DFT results

According to PBEsol, Al2 Fe1 In1 (I4/mmm) has a lowest q = 0 optical phonon frequency ν$_{opt}$ (minus sign if imaginary) of 75.34 cm-1.